Calculated properties

At the EAM (force field) level, cubic Cu4Zr3Pd (Im-3m, No. 229) shows a shear modulus (Hill average) of 38.22 GPa, a Young's modulus (Hill average) of 104.3 GPa, a highest zone-centre vibration of the computed cell of 267.4 cm⁻¹ and a Poisson's ratio (Hill average) of 0.365.
According to PBEsol, a (100)-oriented tetragonal TiCd surface (P4/nmm, No. 129) (4.3 Å slab) has a density of states within about 0.2 eV of the Fermi level of 1.227 states/eV per atom.
At the LDA level, the neutral Se self-interstitial in monoclinic WMoSe4 (C2/m, No. 12) (24 atoms per supercell, pure elements as reference) (remark: doubtful: it includes the strain energy of another functional's geometry) shows a defect formation energy of 2.3 eV.
According to PBEsol, a (010)-oriented orthorhombic SnSiO4 surface (Cmmm, No. 65) (6.4 Å slab) has a calculated band gap of 1.7 eV.
According to r²SCAN, a neutral Ba vacancy in Ba2SrWO6 (R-3) (30-atom cell) has a net spin moment of the cell of 1.999 μB and a largest spin moment on one atom of 0.536 μB.
According to GFN1-xTB (tight binding), rhombohedral TiSnSi8C10 (R3m, No. 160) has a bulk modulus of 195 GPa.
At the PBE level, the (11-20) surface of NiZnInSb (P3m1) (8.5 Å film) shows a surface energy of 0.8 J/m².
According to PBE, a 2D form of trigonal MoSeTe (P-3m1, No. 164) (4L) has a calculated band gap of 0.5 eV.
According to PBE, a (11-20)-oriented trigonal CdZnSe2 surface (P3m1, No. 156) (4.2 Å slab) has an ionization potential of 6.0 eV.
According to r²SCAN, ZrTaIr2Si2 (Pmn21) has a density of states within about 0.4 eV of the Fermi level of 0.446 states/eV per atom.
At the HSE06 level, the (110) surface of PbSnTe2 (P4/mmm) (12.7 Å film) shows a calculated smallest direct gap of 1.090 eV.
At the GFN1-xTB (tight binding) level, orthorhombic TiMo2ReS8 (Pmm2, No. 25) (remark: doubtful: it relaxed to a cell whose proportions differ from the given one's by over 8%) shows a volume of 17 Å³ per atom.
At the PET-MAD-S 1.6 (machine-learned potential) level, orthorhombic Au2Ag7In3 (Amm2, No. 38) shows a bulk modulus of 74 GPa.
According to MACE-MPA-0 (machine-learned potential), monoclinic CoAgCu (P21/m, No. 11) has a bulk modulus of 119 GPa.
At the PBEsol level, Pt substituting for Ni (next to 4 Ga and 8 Ni) in Ni6GaSi (P4/mmm) (1 in 24) shows a substitution energy of -0.2 eV.
At the HSE06 level, La substituting for Y in A-type Y2O3 (P-3m1) (1 in 18) shows a calculated widest gap near the Fermi level of 5.745 eV and a calculated gap between filled and empty levels of 5.745 eV. In experiments on undoped Y2O3 (cubic, Ia-3), the band gap is 5.6 eV.